First-principles data

PBEsol gives SrGaAlS4 (space group P4/nbm) a θ_D from the mean sound velocity of 315.2 K.
PBEsol predicts that MgScMoO4 (space group Imma) has a θ_D from the mean sound velocity of 523.5 K.
r²SCAN gives monoclinic AlNbO4 (space group C2/m) a θ_D from the mean sound velocity of 642.9 K.
PBEsol gives Y6In3PN2 (space group C2/m) a θ_D from the mean sound velocity of 317.5 K.
PBEsol predicts that Sc2Hf2O5Se2 (space group I4/mmm) has a θ_D from the mean sound velocity of 371.7 K.
PBEsol predicts that Sr3Al2O6 (space group I4/mmm) has a θ_D from the mean sound velocity of 552.3 K.
PBEsol predicts that TiB (space group Pnma) has a θ_D from the mean sound velocity of 978.5 K. In the lab, it shows a Debye temperature of 662 K (calorimetric, traces of TiB2, low-temperature specific heat).
PET-OMat-S (machine-learned potential) predicts that Ga2AlPSb2 (space group Imm2) has a θ_D from the mean sound velocity of 298.0 K.
PET-OMAD-S (machine-learned potential) gives GaBAsSb (space group Pmm2) a θ_D from the mean sound velocity of 330.0 K.
r²SCAN predicts that AuAgSe4 (space group P2/c) has a θ_D from the mean sound velocity of 182.9 K.
PBEsol predicts that CsTe (space group Pbam) has a θ_D from the mean sound velocity of 124.9 K.
PET-OMAD-S (machine-learned potential) predicts that Ga2AlSbAs2 (space group Cm) has a θ_D from the mean sound velocity of 303.5 K.
PBEsol predicts that InAl4P4Sb (space group R3m) has a θ_D from the mean sound velocity of 391.5 K.
LDA predicts that Hf2Al (space group I4/mmm) has a θ_D from the mean sound velocity of 239.8 K.
PBEsol gives LiLuS2 (space group I4_1/amd) a θ_D from the mean sound velocity of 352.4 K.
HSE06 predicts that TaPtAl (space group I4mm) has a θ_D from the mean sound velocity of 346.2 K.
PBEsol predicts that CdPbPAs (space group R3m) has a θ_D from the mean sound velocity of 184.6 K.
HSEsol gives ZrMoNiSi3 (space group Amm2) a θ_D from the mean sound velocity of 495.7 K.
SG4 gives KCuS (space group P-6m2) a θ_D from the mean sound velocity of 341.5 K.
PBEsol predicts that NiCu2Sn (space group Amm2) has a θ_D from the mean sound velocity of 329.4 K.
MACE-MPA-0 (machine-learned potential) predicts that Hf2NbV5S12 (space group P1) has a θ_D from the mean sound velocity of 303.5 K.
PBEsol predicts that RuIr2Ag (space group P3m1) has a θ_D from the mean sound velocity of 330.2 K.
PBEsol gives MgAsPN4 (space group Cc) a θ_D from the mean sound velocity of 565.2 K.
PBEsol gives KRhO2 (space group R3m) a θ_D from the mean sound velocity of 455.1 K.